r²SCAN+U run on orthorhombic V4YGd3O16 [C222, no. 21] finished: formation energy per atom = -3.19 eV atom⁻¹
r²SCAN run on monoclinic HgCu2GeSeS3 [Cm, no. 8] finished: formation energy per atom = -0.36 eV atom⁻¹
r²SCAN run on Pb2SnO4 [P42/mbc] finished: formation energy per atom = -1.53 eV atom⁻¹
r²SCAN run on Ca2AgSn2 [C2/m] finished: formation energy per atom = -0.63 eV atom⁻¹
B3LYP run on rhombohedral HgMgO2 [R-3m, no. 166] finished: formation energy per atom = -1.61 eV atom⁻¹
r²SCAN run on hexagonal Ti10Ge3Si3 [P-62m, no. 189] finished: formation energy per atom = -0.77 eV atom⁻¹
HSEsol run on tetragonal Al2SbP [I-42d, no. 122] finished: formation energy per atom = -0.45 eV atom⁻¹
r²SCAN+rVV10 run on triclinic bismuth triazide [P-1, no. 2] finished: formation energy per atom = 0.53 eV atom⁻¹
HSEsol run on tetragonal Hg7MgTl24Br40 [I-4m2, no. 119] finished: formation energy per atom = -0.81 eV atom⁻¹
r²SCAN run on tetragonal Zn3Co [I4/mmm, no. 139] finished: formation energy per atom = -0.03 eV atom⁻¹
r²SCAN run on rhombohedral IrRu2Ba3O9 [R-3m, no. 166] finished: formation energy per atom = -1.99 eV atom⁻¹
r²SCAN run on LiY3Al2 [P-3m1] finished: formation energy per atom = -0.34 eV atom⁻¹
r²SCAN+rVV10 run on Cu2ZnSnTe2Se2 [P1], no spin finished: formation energy per atom = -0.35 eV atom⁻¹
r²SCAN+rVV10 run on Ca3Pd4Bi8 [Pbam] finished: formation energy per atom = -0.56 eV atom⁻¹
r²SCAN run on monoclinic HgCu2SiTe2Se2 [C2, no. 5] finished: formation energy per atom = -0.24 eV atom⁻¹
r²SCAN run on monoclinic lanthanum orthoantimonate [P2_1/c, no. 14] finished: formation energy per atom = -2.58 eV atom⁻¹
HSE run on Pb3Bi(PO4)3 [Cc] finished: formation energy per atom = -1.96 eV atom⁻¹
r²SCAN run on ZrReSi [Pnma] finished: formation energy per atom = -0.70 eV atom⁻¹
r²SCAN run on monoclinic Sc4Te4Se [C2/m, no. 12] finished: formation energy per atom = -1.51 eV atom⁻¹
r²SCAN+rVV10 run on tetragonal CaBaTe4 [I422, no. 97] finished: formation energy per atom = -1.29 eV atom⁻¹
r²SCAN+rVV10 run on CaLa2Te4 [I-42d] finished: formation energy per atom = -1.88 eV atom⁻¹
HSE run on triclinic Ta8SnZn15N24 [P1, no. 1] finished: formation energy per atom = -0.52 eV atom⁻¹
r²SCAN run on tetragonal BiPt2Sc5 [I4/mcm, no. 140] finished: formation energy per atom = -0.96 eV atom⁻¹
r²SCAN+rVV10 run on monoclinic Sn3SbTe6 [P2_1/m, no. 11] finished: formation energy per atom = -0.15 eV atom⁻¹